At the r2SCAN+rVV10 level, Nb15OsIn16O48 (R3, #146) shows a magnetic moment per atom of 0.00 μB/atom.

According to rev-vdW-DF2, Ne63F (Fm-3m, #225) (remark: the magnetic order is undecided) has a magnetic moment per atom of 0.02 μB/atom.

According to r2SCAN, Sc5BSe4 (I4/m) has a magnetic moment per atom of 0.00 μB/atom.

According to r2SCAN+rVV10, Pr4TlK3Te8 (R-3m, #166) (remark: 4f moments left out) has a magnetic moment per atom of 0.00 μB/atom.

According to r2SCAN, Ru4Si3 (Pnma) has a magnetic moment per atom of 0.00 μB/atom.

At the r2SCAN level, ScNi3As2 (C2/m) shows a magnetic moment per atom of 0.00 μB/atom.

According to r2SCANh, Ir6Sc17YO36 (P1, #1) has a magnetic moment per atom of 0.00 μB/atom.

According to r2SCAN, Pt2LaB (P6222, #180) has a magnetic moment per atom of 0.00 μB/atom.